DFT results

formula & space group & theory & DOS within ~0.2 eV of EF [states/eV per atom] \\
\hline
orthorhombic Zr2HfSiN4 & Pmm2 & MS2 & 0.213 \\